First-principles data

two-atom system of uncharged Br and Rh in free space, state: lowest found, energy reference: free atoms by scalar-relativistic CCSD(T) (remark: not checked against measurements) -> interaction energy (0.45 Å apart) 3269.2 eV, interaction energy (0.5 Å apart) 2323.4 eV, interaction energy (0.6 Å apart) 1263.7 eV, interaction energy (0.7 Å apart) 748.4 eV, interaction energy (0.8 Å apart) 462.8 eV, interaction energy (0.9 Å apart) 289.2 eV
an isolated pair of neutral Br and Hf atoms, lowest electronic state found, relative to the separate atoms by scalar-relativistic MP2 (remark: not checked against measurements; lacks spin-orbit coupling, which matters here) -> interaction energy (1.8 Å apart) 2.610 eV
two-atom system of uncharged Mn and Ga in free space, state: lowest found, energy reference: free atoms by scalar-relativistic PBE0 (remark: not checked against measurements) -> interaction energy (1.2 Å apart) 39.73 eV, interaction energy (1.3 Å apart) 25.27 eV, interaction energy (1.4 Å apart) 16.16 eV, interaction energy (1.5 Å apart) 10.32 eV, interaction energy (1.6 Å apart) 6.514 eV, interaction energy (1.8 Å apart) 2.398 eV
two-atom system of uncharged Re and Au in free space, state: lowest found, energy reference: free atoms by scalar-relativistic ωB97M-V (remark: not checked against measurements; lacks spin-orbit coupling, which matters here) -> interaction energy (1.1 Å apart) 198.2 eV, interaction energy (1.2 Å apart) 124.5 eV, interaction energy (1.3 Å apart) 79.08 eV, interaction energy (1.4 Å apart) 50.72 eV, interaction energy (1.5 Å apart) 32.80 eV, interaction energy (1.6 Å apart) 21.35 eV